Calculated properties

[r2SCAN meta-GGA] CsNaBiF₆ [No. 163]: mean atomic volume = 22.0 Å³/atom
[AM05] body-centered cubic potassium: K0 = 3 GPa; vs observed: bulk modulus = 3.18 GPa (bcc)
[r2SCAN meta-GGA] RaIrF6 [R-3m]: magnitude of ms(Ir) with SOC = 0.05 Bohr magnetons, spin contribution to the total magnetic moment with SOC = 0.09 μB per formula unit
[r2SCAN+rVV10] K2AuTaS4 [Fddd], 197Au Mössbauer spectrum: quadrupole splitting ΔEQ of Au = -1.52 mm/s, Vzz(Au) = -14.3 ×10²¹ V/m², quadrupole asymmetry parameter for gold = 0.12